{"compound": "cubic Y-Re-Ni compound YReNi4", "space_group": "F-43m", "method": "PBEsol", "net magnetization [μB/atom]": 0.54}
{"compound": "hexagonal Pt-Cd compound PtCd15", "space_group": "P-6m2", "method": "PBEsol", "remark": "without LO-TO splitting", "highest phonon wavenumber at q = 0 (without LO–TO splitting) [cm^-1]": 148}
{"compound": "orthorhombic Ti-Ag compound Ti2Ag", "space_group": "Cmcm", "method": "vdW-DF-cx", "DOS near EF (about ±0.4 eV) [states/eV per atom]": 1.366, "spin polarization near EF [%]": 0.34, "largest local magnetic moment (spin contribution) [μ_B]": 0.059}
{"compound": "CuGe", "space_group": "Immm", "system": "on the lattice of CuSi", "method": "optB88-vdW", "DOS near EF (about ±0.2 eV) [states/eV per atom]": 0.283, "⟨vF⟩ [10⁵ m/s]": 8.526}